Computed values

formula  system  method  remark  result
reaction Mo(CH2CHCH2)Cp(CO)2* + O* → Mo(CH2CHCH2)Cp(CO)* + CO2* on Mo(110)  -  rev-vdW-DF2  this method puts whole depositions too far uphill  reaction energy (each species adsorbed separately) 1.46 eV
Ru(CH2CHCH2)(CH2CHCH)* → Ru(CH2CHCH2)* + CH2CHCH* on Ru(0001)  -  RPBE//rev-vdW-DF2  this method puts whole depositions too far uphill  reaction energy (each species adsorbed separately) -0.29 eV
amorphous SiO2 with 4.1 OH per nm²  reaction O-[C4H12NSi]* + Ta(NMe2)5 → O-Ta(NMe2)4* + [C4H12NSi]NMe2 (Ta(NMe2)5 = pentakis(dimethylamido)tantalum) at a full inhibitor layer of bis(dimethylamino)dimethylsilane (bound by SiMe2(NMe2)2 + H* → SiC4H12N* + C2H7N; 2.1 per nm²), less one molecule per cell,, 1.45 nm² cell  r2SCAN+rVV10  not checked against measurements; one patch of a glass that a learned potential made; the reference layer relaxed to a lower form; the slab has a lower form  reaction energy (from the separated reactants to the adsorbed products) 0.12 eV; reaction energy (from the separated reactants to the separated products) -0.01 eV